Simulation summary

r2SCAN run on LiNbO3-type LiReO3 finished: per-atom electron population of the occupied Re(5d) states = 4.4, rhenium 5d band centre (filled states only, Fermi level at zero) = -5.09 eV, per-atom electron population of the occupied O(2p) states = 4.9, oxygen 2p band centre (filled states only, Fermi level at zero) = -5.40 eV
r2SCAN run on cubic Cs2NaHgF6 [Fm-3m] finished: Hg–F nearest-neighbor distance = 2.19 angstrom, Na–F nearest-neighbor distance = 2.30 angstrom, Cs–F nearest-neighbor distance = 3.17 angstrom